Computed values

Within r2SCAN meta-GGA, a Be atom occupying a Ga lattice site next to a F atom occupying an O lattice site in beta-gallium oxide in C2/m, No. 12 (charge 0, on the Ga site with 4 O at 1.84 to 1.87 Å and the O site with 3 Ga at 1.84 to 1.94 Å, atom: O with 1 Be at 1.61 Å and 3 Ga at 2.03 to 2.07 Å, 1.6 Å from the defect) is found to have a net Bader charge on O in the ground state of -1.44 e and a defect-induced change in the Bader charge on oxygen of -0.13 e.
Within r2SCAN on r2SCAN+rVV10 geometries, an O atom (bonded to C and Si; accepting an H bond from O) of intact adsorbed Si(nPr)(OMe)3 on OH-terminated anatase TiO$_2$(001) (4.7 terminal OH nm⁻²) (coverage 0.78 per nm²) (remark: the real surface's full reconstruction is left out) is found to have a net Bader charge of the oxygen atom in the ground state of -1.39 e, an atoms-in-molecules (AIM) charge on O with the core vacancy present and its charge counted of -0.79 e and an increase in the adsorbate's Bader electron population with the core hole (an overestimate of the charge transfer) of 0.16.
Within r2SCAN meta-GGA, a C atom occupying an O lattice site next to a Sr atom occupying a Zr lattice site in monoclinic zirconia (charge +2, on the O site with 3 Zr at 2.05 to 2.16 Å, atom: O with 1 C at 1.31 Å, 2 Zr at 2.16 to 2.35 Å and 1 Sr at 2.40 Å, 1.3 Å from the defect) is found to have a net Bader charge on O in the ground state of -1.32 e and a defect-induced change in the Bader charge on oxygen of -0.02 e.
Within r2SCAN on r2SCAN+rVV10 geometries, an O atom (in C13H17O4Zr; bonded to C and O; accepting an H bond from O; one of 2 alike) of the adsorbed product of the step O-Zr(MeCp)2(OMe)* + O3 → O-Zr(MeCp)(OMe)(MeCpO3)* (earlier: Zr(MeCp)2Me(OMe) binds at O-H and loses Me as CH4) on α-cristobalite SiO$_2$(101) surface with 4.9 single silanol groups per nm² (coverage 0.61 per nm²) (remark: the product may have lower forms; less sure, as electrons probably drifted into a level that the hole pulls down) is found to have an atoms-in-molecules (AIM) charge on O with the core vacancy present and its charge counted of -0.35 e and an increase in the adsorbate's Bader electron population with the core hole (an overestimate of the charge transfer) of 0.08.
An Al atom occupying a Hf lattice site next to a Ba atom occupying a Hf lattice site in monoclinic hafnium oxide in P2$_1$/c, No. 14 (charge -3) was studied in r2SCAN meta-GGA, where its net Bader charge of one oxygen atom located 3.1 Å from the centre of the defect equals -1.39 e, its net Bader charge of one oxygen atom located 3.3 Å from the centre of the defect equals -1.33 e, its net Bader charge of one oxygen atom located 3.4 Å from the center of the defect, for the lower-valued of 2 kinds of site there equals -1.44 e, its q$_{Bader}$(O) for one atom 3.4 Å from the defect center (higher of 2 distinct values at this distance) equals -1.29 e, its avg. Bader charge (2 O sites, 3.5 Å from defect center) equals -1.28 e and its net Bader charge of one oxygen atom located 3.7 Å from the centre of the defect equals -1.44 e.
An O atom (in CHO2; bonded to C, and to 2 La of the surface; accepting an H bond from O) of the adsorbed product of the step OH* + HCOOH → O2CH* + H2O on hydroxyl-covered hexagonal La$_2$O$_3$(0001) bearing 10.0 OH groups per square nanometer (coverage 0.83 per nm²) was studied in r2SCAN on r2SCAN+rVV10 geometries (remark: one of several forms of this termination; the surface is metastable, as it has a lower form; the product may have lower forms), where its net Bader charge of the oxygen atom in the ground state equals -1.30 e.
Within r2SCAN meta-GGA, a Zr atom occupying an Y lattice site in cubic yttrium oxide (charge -1, on the Y site with 6 O at 2.25 to 2.33 Å, atom: O with 3 Y at 2.19 to 2.28 Å and 1 Zr at 2.74 Å, 2.7 Å from the defect) is found to have a net Bader charge on O in the ground state of -1.45 e and a defect-induced change in the Bader charge on oxygen of 0.02 e.
An O atom (in C5CrO5; bonded to C; 2.4 Å above the adsorbate-free surface's top heavy atom; one of 4 alike) of the adsorbed product of the step Cr(CO)6 → Cr(CO)5* + CO on β-Si$_3$N$_4$(0001) termination carrying 6.0 NH$_2$ + 6.0 NH per nm² (coverage 0.67 per nm²) was studied in r2SCAN on r2SCAN+rVV10 geometries (remark: the product may have lower forms), where its net Bader charge of the oxygen atom in the ground state equals -1.17 e and its range of initial-state O 1s core-level shifts among like atoms (max − min) equals 0.26 eV.
A C atom occupying an O lattice site next to a Ti atom occupying a Hf lattice site in HZO in Pc, No. 7 (polar orthorhombic phase, Hf and Zr in alternate (001) planes, charge -2, on the O site with 2 Hf at 2.12 to 2.24 Å and 2 Zr at 2.15 to 2.26 Å) was studied in r2SCAN meta-GGA, where its avg. Bader charge (3 O sites, 2.3 Å from defect center) equals -1.30 e, its net Bader charge of one oxygen atom located 2.5 Å from the centre of the defect equals -1.31 e, its net Bader charge of one zirconium atom located 2.6 Å from the centre of the defect equals 2.50 e, its net Bader charge of one hafnium atom located 2.7 Å from the centre of the defect equals 2.56 e, its net Bader charge of one oxygen atom located 2.7 Å from the centre of the defect equals -1.34 e and its net Bader charge of one zirconium atom located 2.9 Å from the centre of the defect equals 2.54 e.
A surface O atom (bonded to 3 Zn, and to Al of the adsorbate; 0.2 Å below the adsorbate-free surface's top heavy atom) beside the adsorbed product of the step AlMe2* → AlMe* + Me* (earlier: AlMe3 monomer dissociates at its bond to Me) on clean wz-ZnO(10$\bar{1}$0) surface (coverage 0.75 per nm²) was studied in r2SCAN on r2SCAN+rVV10 geometries (remark: the product may have lower forms), where its net Bader charge of the oxygen atom in the ground state equals -1.44 e and its atoms-in-molecules (AIM) charge on O with the core vacancy present and its charge counted equals -0.88 e.